threefold-coordinated Ga with a dangling bond, bonded to two As and one O, near the interface of Al2O3 on the Ga-terminated GaAs(001) surface, 0.8 Å into the GaAs from interface 1, the upper cation-terminated (001) face of GaAs against Al2O3, total charge 0, reaction: Ga• + H2O → Ga-OH + H
functional: DFT (r2SCAN)
remark: one path at one site in one model; the released atom ends up bonded, not free; an end point may not be fully relaxed; the path dips below its start; not checked against measurements
energy of the initial state relative to the neutral dangling bond alone and H2O in the gas: -0.42 eV

an As dangling bond (backed by one Al, one Ga and one In) near the interface of Al2O3 on As-terminated In0.5Ga0.5As(001), 1.1 Å into the In0.5Ga0.5As from interface 1, the upper As-terminated (001) face of In0.5Ga0.5As against Al2O3, total charge 0, reaction: among the atoms of As• + H2O, a step that breaks O-H and forms As-H
functional: hybrid DFT (HSE06)
remark: one path at one site in one model; may include a change elsewhere in the stack; not checked against measurements
energy of the initial state relative to the neutral dangling bond alone and H2O in the gas: -0.33 eV

near-interface Ge dangling bond with three Ge back-bonds at Al2O3/Ge(001), 0.6 Å into the Ge from interface 2, the lower (001) face of Ge against Al2O3, total charge 0, reaction: Ge• + H2O → Ge-OH + H
functional: hybrid DFT (HSE06)
remark: one path at one site in one model; the bonds that change differ from those named; the released atom ends up bonded, not free; not checked against measurements
energy of the initial state relative to the neutral dangling bond alone and H2O in the gas: -0.25 eV
energy of the transition state relative to the neutral dangling bond alone and H2O in the gas: -0.22 eV

near-interface Si dangling bond (back bonds: 2 Si, 1 O) in SiO2 on Si(001), 1.2 Å into the Si from interface 1, total charge 0, reaction: Si• + H2O → Si-OH + H
functional: DFT (r2SCAN)
remark: one path at one site in one model; the released atom ends up bonded, not free; an end point may not be fully relaxed; the path dips below its start; not checked against measurements
energy of the initial state relative to the neutral dangling bond alone and H2O in the gas: -0.32 eV

Si dangling bond with two Si and one O back bonds near the interface of Si(001) with a HfO2/SiO2 stack, 0.5 Å into the Si from interface 4, the lower (001) face of Si against SiO2, total charge 0, reaction: Si• + H2O → Si-OH + H
functional: LC-ωPBE
remark: one path at one site in one model; the molecule starts bonded to another atom; the released atom ends up bonded, not free; not checked against measurements
energy of the initial state relative to the neutral dangling bond alone and H2O in the gas: -1.19 eV

a C dangling bond (backed by three Si) near the interface of SiO2 on the polar faces of 4H-SiC, 0.8 Å into the 4H-SiC from interface 2, the C face, (000-1), of 4H-SiC against SiO2, total charge 0, reaction: C• + H2O → C-OH + H
functional: DFT (r2SCAN)
remark: one path at one site in one model; not checked against measurements
energy of the initial state relative to the neutral dangling bond alone and H2O in the gas: 0.32 eV
energy of the transition state relative to the neutral dangling bond alone and H2O in the gas: 2.67 eV
energy of the final state relative to the neutral dangling bond alone and H2O in the gas: 1.98 eV

a Si dangling bond (backed by three Si) near the interface of HfO2 on Si(001), 0.7 Å into the Si from interface 2, the lower (001) face of Si against HfO2, total charge 0, reaction: Si• + H2O → Si-OH + H
functional: DFT (r2SCAN)
remark: one path at one site in one model; the released atom ends up bonded, not free; an end point may not be fully relaxed; not checked against measurements
energy of the initial state relative to the neutral dangling bond alone and H2O in the gas: -0.81 eV

Si dangling bond back-bonded to three O atoms near the interface of SiO2 on Si0.75Ge0.25(110) strained to Si, 4.3 Å into the amorphous SiO2 from interface 2, total charge 0, reaction: Si• + H2O → Si-OH + H
functional: LC-ωPBE
remark: one path at one site in one model; an end point may not be fully relaxed; not checked against measurements
energy of the initial state relative to the neutral dangling bond alone and H2O in the gas: 0.09 eV
energy of the transition state relative to the neutral dangling bond alone and H2O in the gas: 0.51 eV
energy of the final state relative to the neutral dangling bond alone and H2O in the gas: -0.60 eV